Na2Mg(SO3)2·2H2O (P-1), scheme: MBD-FI, parts: layers by HSE06+TS (on r2SCAN+rVV10's structures) (remark: unreliable with an alkali metal) → exfoliation energy per unit area (HSE06+TS-vdW) 47.8 meV/Å^2